initially bare tetragonal SrTiO3(001), TiO2-ended, after replacing 7.4 O per nm² by S, 1.21 nm² surface cell by r2SCAN+rVV10 (remark: a rebuilt layer, which a real surface needn't reach) -> number of broken back bonds per cell 8
Ru(10-10) slab, initially bare, with S surface coverage of 2.2 atoms per square nanometre, 0.92 nm² surface cell by r2SCAN+rVV10 (remark: r2SCAN+rVV10's magnetism here may be an artefact) -> number of broken back bonds per cell 0
initially bare GaN(10-10), after replacing 4.1 N per nm² by 3 Br each, 0.99 nm² surface cell by r2SCAN+rVV10 (remark: a rebuilt layer, which a real surface needn't reach) -> number of broken back bonds per cell 2
clean anatase TiO<sub>2</sub>(001) with 7.0 O/nm² exchanged for S, 1.28 nm² surface cell by r2SCAN+rVV10 (remark: the starting surface has a lower form) -> number of broken back bonds per cell 0
initially bare Pd(111), after adsorbing 7.6 Br per nm², 0.79 nm² cell by r2SCAN+rVV10 (remark: a rebuilt layer, which a real surface needn't reach; its electronic state is in doubt; r2SCAN+rVV10's magnetism here may be an artefact) -> number of broken back bonds per cell 8
restructured clean m-ZrO<sub>2</sub>(001) after adsorption of 5.6 HF molecules per nm², 1.07 nm² surface cell by r2SCAN+rVV10 (remark: a rebuilt layer, which a real surface needn't reach) -> number of broken back bonds per cell 2
diamond(100)-(2×1), with one H on each dimer atom, after replacing 1.0 H per nm² by F, 1.01 nm² surface cell by r2SCAN+rVV10 -> number of broken back bonds per cell 0
α-cristobalite SiO<sub>2</sub>(101) in reconstructed form, with surface NH<sub>2</sub>, after adsorption of 0.6 HCl per nm², 1.63 nm² surface cell by r2SCAN+rVV10 (remark: the surface is metastable, as it has a lower form) -> number of broken back bonds per cell 0
4H-SiC(11-20), clean before adsorbing 11.2 Cl nm⁻², 1.07 nm² surface cell by r2SCAN+rVV10 (remark: a rebuilt layer, which a real surface needn't reach) -> number of broken back bonds per cell 11